Calculated properties

* Mo2Pd3, (001) film, about 10 Å thick ({100} on the underlying cubic axes), with Ni for the outermost Pd: GGA-PBEsol mean nearest-neighbor separation 2.557 Å, thickness d from the bottommost to the topmost atom 7.346 Å, d_NN between a substituted site and the rest of the film 2.517 Å
* Cu1 Ge1 Hf2(010) surface [P2_1/m], 5.6 Å film: r²SCAN mean nearest-neighbor separation 2.554 Å, z_max − z_min of the slab's atomic positions 4.295 Å, shortest interatomic distance 2.481 Å
* CrMoCN [P3m1], (11-20) surface, 5.6 Å film: r²SCAN mean nearest-neighbor separation 1.952 Å, z_max − z_min of the slab's atomic positions 4.205 Å, shortest interatomic distance 1.855 Å
* Ca1 Pt2(10-10) surface [P6_3/mmc], 4.6 Å film: r²SCAN mean nearest-neighbor separation 2.787 Å, z_max − z_min of the slab's atomic positions 3.334 Å, shortest interatomic distance 2.578 Å
* Au1 Mg2 Sr1(110) surface [Cmcm], 8.2 Å film: r²SCAN mean nearest-neighbor separation 2.838 Å, z_max − z_min of the slab's atomic positions 6.613 Å, shortest interatomic distance 2.714 Å
* MgHf2Zr [P4mm], (110) surface, 10.9 Å film: r²SCAN mean nearest-neighbor separation 3.043 Å, z_max − z_min of the slab's atomic positions 8.843 Å, shortest interatomic distance 2.968 Å
* NiYb [Pnma], (010) surface, 9.7 Å film: GGA-PBEsol mean nearest-neighbor separation 2.539 Å, z_max − z_min of the slab's atomic positions 7.864 Å, shortest interatomic distance 2.266 Å
* La2TaN3O [Immm], (100) surface, 9.9 Å film: HSE06 mean nearest-neighbor separation 2.135 Å, z_max − z_min of the slab's atomic positions 8.341 Å, shortest interatomic distance 1.948 Å
* C2 Cr3(0001) surface [R-3c], 6.8 Å film: GGA-PBEsol mean nearest-neighbor separation 1.880 Å, z_max − z_min of the slab's atomic positions 6.294 Å, shortest interatomic distance 1.855 Å
* Ga1 Mg1 Nb1 Os1(110) surface [F-43m], 11.0 Å film: r²SCAN mean nearest-neighbor separation 2.630 Å, z_max − z_min of the slab's atomic positions 10.50 Å, shortest interatomic distance 2.547 Å
* β-WB [Cmcm], (100) surface, 9.5 Å film: r²SCAN mean nearest-neighbor separation 2.067 Å, z_max − z_min of the slab's atomic positions 7.902 Å, shortest interatomic distance 1.808 Å
* Al4 Co3 Cu1(110) surface [P2/m], 6.9 Å film: r²SCAN mean nearest-neighbor separation 2.377 Å, z_max − z_min of the slab's atomic positions 6.078 Å, shortest interatomic distance 2.287 Å
* Br6 Cs2 W1(111) surface [Fm-3m], 12.2 Å film: r²SCAN mean nearest-neighbor separation 2.809 Å, z_max − z_min of the slab's atomic positions 9.155 Å, shortest interatomic distance 2.534 Å
* Ba2CaTaO6 [C2/m], (010) surface, 11.9 Å film: GGA-PBEsol mean nearest-neighbor separation 2.138 Å, z_max − z_min of the slab's atomic positions 11.15 Å, shortest interatomic distance 1.882 Å
* Hf2Ga5 [P4/mbm], (100) surface, 14.0 Å film: GGA-PBEsol mean nearest-neighbor separation 2.721 Å, z_max − z_min of the slab's atomic positions 12.89 Å, shortest interatomic distance 2.452 Å
* Br6 Cu1 Pd1 [C2/m], isolated sheet, 2 layers: r2SCAN+D3(BJ) mean nearest-neighbor separation 2.463 Å, thickness d from the bottommost to the topmost atom 8.771 Å, average spacing between adjacent layers 5.405 Å
* Al5P2AsSb2 [Imm2], (100) surface, 6.1 Å film: HSE06 mean nearest-neighbor separation 2.428 Å, z_max − z_min of the slab's atomic positions 4.793 Å, shortest interatomic distance 2.323 Å
* ordered GaSe0.75S0.25 [Pmc2_1], isolated sheet, 2 layers: HSE06+D3 mean nearest-neighbor separation 2.409 Å, thickness d from the bottommost to the topmost atom 13.04 Å, average spacing between adjacent layers 8.218 Å
* Cu1 Pd3(0001) surface [P6_3/mmc], 6.7 Å film: r²SCAN mean nearest-neighbor separation 2.672 Å, z_max − z_min of the slab's atomic positions 4.459 Å, shortest interatomic distance 2.665 Å
* As1 Au2 Rb1 S4(010) surface [I222], 11.8 Å film: HSE06 mean nearest-neighbor separation 2.396 Å, z_max − z_min of the slab's atomic positions 11.04 Å, shortest interatomic distance 2.194 Å
* TaNbWSi6 [Fmm2], (100) surface, 6.9 Å film: r²SCAN mean nearest-neighbor separation 2.565 Å, z_max − z_min of the slab's atomic positions 4.663 Å, shortest interatomic distance 2.474 Å
* Co4Ni, (110) film, about 8 Å thick ({210} on the underlying cubic axes), with Cu for the outermost Co: GGA-PBEsol mean nearest-neighbor separation 2.381 Å, thickness d from the bottommost to the topmost atom 6.907 Å, d_NN between a substituted site and the rest of the film 2.421 Å
* Nb1 Pt1, (100)-cut slab, about 9 Å thick, with Ta for the outermost Nb: GGA-PBEsol mean nearest-neighbor separation 2.721 Å, thickness d from the bottommost to the topmost atom 6.948 Å, d_NN between a substituted site and the rest of the film 2.732 Å
* Nb1 Ru3 Ta1 Ti1(110) surface [P4mm], 4.3 Å film: r²SCAN mean nearest-neighbor separation 2.580 Å, z_max − z_min of the slab's atomic positions 2.240 Å, shortest interatomic distance 2.572 Å